Simulation summary

C8H32B6CrO2 (P21/c, monoclinic), under 1.5 GPa by rVV10 (remark: not the ground state; doubtful: a reported test of magnetic order or of stability may not show what is said of it) -> net magnetization 0.08 μB/atom
RbIn2TiCl6 (R3, rhombohedral), (0001) in-plane biaxial strain of -1.5% by DFT-HSE06 -> net magnetization 0.10 μB/atom
CuAlF5 (Immm, orthorhombic) by optB88-vdW -> net magnetization 0.14 μB/atom
Pd3NiAu2 (P4/mmm, tetragonal), FM by DFT (LDA) -> net magnetization 0.21 μB/atom
Mn4CuC2As (P-6m2, hexagonal) by DFT-r2SCAN -> net magnetization 1.25 μB/atom
NpFe2Si2 (I4/mmm, tetragonal), (001) in-plane biaxial strain of +1.5% by DFT-PBEsol -> net magnetization 0.54 μB/atom
NiF3 (R-3, rhombohedral) by DFT-r2SCAN -> net magnetization 0.25 μB/atom
InMnRh2 (P4/mmm, tetragonal) by SCAN -> net magnetization 1.14 μB/atom
SrCrF4 (I4/mcm), spins ferromagnetic by M05-2X -> net magnetization 0.67 μB/atom
LiLuNiSi (F-43m, cubic), fixed LiScNiSi cell by TASK -> net magnetization 0.00 μB/atom
Mn3Ga (P63/mmc, hexagonal), under 2 GPa by rSCAN (remark: not the ground state) -> net magnetization 1.46 μB/atom [experiment: Mn3Ga (D0_22, I4/mmm) at ambient pressure: saturation moment per atom 0.1 μB]
CrPt9Au2 (P4/mmm) by DFT (LDA) -> net magnetization 0.21 μB/atom